Formula	Symmetry	Method	Remark	Energy of mixing from Nb2As3P and Ta2As3P in the C2/m structure [meV/atom]
TaNbAs3P	Cm	DFT-r2SCAN	doubtful: it includes the strain energy of another functional's geometry	-0.511
Ta3NbAs6P2	Cm	DFT-PBE	-	2.940